Computed values

| crystal | symmetry | system | method | remark | result |
|---|---|---|---|---|---|
| Cu$_{3}$Si (tricopper silicide) | #194 | S at an interstitial site | r²SCAN | - | volume that one added S atom takes up 27.7 Å³; change of the cell's net moment with one S atom added 0.00 μB |
| Sc4Bi3Te | Cmmm | interstitial S | r2SCAN+rVV10 | - | volume that one added S atom takes up 29.9 Å³; change of the cell's net moment with one S atom added 0.00 μB |
| V$_{3}$B$_{2}$ | #127 | S at an interstitial site | r²SCAN | with one B atom pushed out of its site | volume that one added S atom takes up 15.4 Å³ |
| Mo$_{8}$Ga$_{41}$ | #148 | S at an interstitial site | r²SCAN | - | volume that one added S atom takes up 22.3 Å³; change of the cell's net moment with one S atom added 0.00 μB |
| Sr$_{6}$Cu$_{3}$N$_{5}$ | #105 | S at an interstitial site | r²SCAN | - | volume that one added S atom takes up 47.3 Å³; change of the cell's net moment with one S atom added 2 μB |
| Hf$_{2}$Ta$_{2}$C$_{3}$ | #12 | S at an interstitial site | r²SCAN | with one C atom pushed out of its site | volume that one added S atom takes up 7.5 Å³ |
| cubic perovskite SrTaO3 | Pm-3m | interstitial S | r²SCAN | with one O atom pushed out of its site | volume that one added S atom takes up 11.6 Å³ |
| Zr2Ta2C3 | C2/m | interstitial S | r²SCAN | with one C atom pushed out of its site | volume that one added S atom takes up 9.0 Å³ |
| YHf3N4 | P63/mmc | interstitial S | r²SCAN | with one N atom pushed out of its site | volume that one added S atom takes up 25.1 Å³ |
| Cu$_{13}$Ge$_{2}$ | #2 | S at an interstitial site | r²SCAN | - | volume that one added S atom takes up 24.0 Å³; change of the cell's net moment with one S atom added 0.00 μB |
| Zr5O2N | C2/c | interstitial S | r²SCAN | - | volume that one added S atom takes up 19.3 Å³; change of the cell's net moment with one S atom added 0.00 μB |
| Zr$_{2}$TiC$_{2}$ | #12 | S at an interstitial site | r²SCAN | with one C atom pushed out of its site | volume that one added S atom takes up 11.4 Å³ |
| Sc$_{3}$ZrN$_{3}$ | #217 | S at an interstitial site | r²SCAN | with one N atom pushed out of its site | volume that one added S atom takes up 11.3 Å³ |
| La$_{2}$AgIn$_{8}$ | #123 | S at an interstitial site | r²SCAN | with one In atom pushed out of its site | volume that one added S atom takes up 17.9 Å³ |